Q: What does RS-DDH give for tetragonal Ta2NbVO10 in P-4m2?
A: The median of the optical transition energies is 7.947 eV.

Q: What does TASK give for monoclinic Mg2Hg3SSe4 in Cm?
A: The median of the optical transition energies is 4.895 eV.

Q: What does r2SCAN+D3(BJ) give for rhombohedral SnSbSe3 in R-3?
A: The median of the optical transition energies is 3.105 eV.

Q: What does HSE12s give for triclinic Rb2Al2SeS3 in P1?
A: The median of the optical transition energies is 8.019 eV.

Task: estimate the PBEsol result for orthorhombic barium dioxide in Pnma.
Answer: median of the optical transition energies 9.178 eV

Q: What does PBEsol give for monoclinic LaY3Lu4O12 in Pm?
A: The median of the optical transition energies is 8.266 eV and the enthalpy of mixing ΔH_mix from the Pnma end members LaLuO3 and YLuO3 is 5.545 meV atom⁻¹.

Task: estimate the rMGGAC result for cubic BeHg3S4 in P-43m.
Answer: median of the optical transition energies 5.974 eV

Q: What does r²SCAN give for a carbon dopant on a germanium site (CGe) in hexagonal ordered Ge1.5Si1.5N4 in P-6 (site fraction 1/6)?
A: The median of the optical transition energies is 9.868 eV.

Q: What does rev-vdW-DF2 give for rhombohedral VS2H in R3m?
A: The median of the optical transition energies is 3.486 eV.

Task: estimate the HSE06 result for monoclinic Cu4Al2InBS8 in C2.
Answer: median of the optical transition energies 7.349 eV and enthalpy of mixing ΔH_mix from the I-4 end members Cu2AlBS4 and Cu2AlInS4 40.24 meV atom⁻¹

Q: What does r²SCAN give for monoclinic CuAg3Hg2Si2Se4Te4 in C2?
A: The median of the optical transition energies is 3.648 eV and the enthalpy of mixing ΔH_mix from the Aem2 end members Cu2HgSiSe2Te2 and Ag2HgSiSe2Te2 is -7.501 meV atom⁻¹.

Task: estimate the GW (G0W0@PBE) result for monoclinic Zn4STe2Se in Pm.
Answer: median of the optical transition energies 5.869 eV

Task: estimate the HSE06+D3 result for orthorhombic tellurium(IV) oxide in Pmc2_1.
Answer: median of the optical transition energies 8.117 eV

Q: What does HSE06 give for triclinic Si4As3NO2 in P1?
A: The median of the optical transition energies is 5.901 eV.

Task: estimate the r²SCAN result for orthorhombic ThTlAuSe3 in Cmcm.
Answer: median of the optical transition energies 4.425 eV

Task: estimate the r2SCANh result for c-boron monoarsenide.
Answer: median of the optical transition energies 6.490 eV

Q: What does r²SCAN give for LiCu3ZrTe4 in P-43m?
A: The median of the optical transition energies is 4.177 eV.

Q: What does HSEsol give for tetragonal Zn2SnSe4 in P-42m?
A: The median of the optical transition energies is 5.750 eV.

Task: estimate the r²SCAN result for orthorhombic hafnium(IV) oxide in Pbcn.
Answer: median of the optical transition energies 9.585 eV

Q: What does BEEF-vdW give for monoclinic lanthanum(III) tungstate in C2/c?
A: The median of the optical transition energies is 7.800 eV.

Task: estimate the r²SCAN result for monoclinic TlCuTiSe3 in P2_1/m.
Answer: median of the optical transition energies 2.790 eV

Task: estimate the PBEsol result for BaAlGaB2O7 in R3.
Answer: median of the optical transition energies 10.91 eV and enthalpy of mixing ΔH_mix from the R32 end members BaGa2B2O7 and BaAl2B2O7 -2.308 meV atom⁻¹

Task: estimate the ωB97X result for orthorhombic CaPbMoO5 in Imm2.
Answer: median of the optical transition energies 12.96 eV

Q: What does LC-ωPBE give for monoclinic iridium diphosphide in P2_1/c?
A: The median of the optical transition energies is 10.08 eV.

Task: estimate the PBEsol result for orthorhombic SrAg2GeS4 in I222.
Answer: median of the optical transition energies 4.957 eV

Q: What does HSE06 give for orthorhombic Th2Tl2Au2Se5S in Amm2?
A: The median of the optical transition energies is 4.960 eV.

Task: estimate the rMS-RPBEl result for trigonal carborundum in P3m1.
Answer: median of the optical transition energies 7.612 eV

Q: What does r2SCAN+rVV10 give for monoclinic magnesium tetraphosphide in P2_1/c?
A: The median of the optical transition energies is 4.834 eV.

Q: What does LDA give for orthorhombic Cu2CdGeSe2S2 in Fmm2?
A: The median of the optical transition energies is 3.041 eV and the enthalpy of mixing ΔH_mix from the I-42m end members Cu2CdGeSe4 and Cu2CdGeS4 is 6.759 meV atom⁻¹.

Q: What does HSE06 give for orthorhombic BaYAuTe3 in Cmcm?
A: The median of the optical transition energies is 4.415 eV.

Q: What does SCAN give for RaAlSiH in P3m1?
A: The median of the optical transition energies is 3.103 eV.

Task: estimate the r²SCAN result for tetragonal ordered BeSe0.5Te0.5 in I-42d.
Answer: median of the optical transition energies 6.200 eV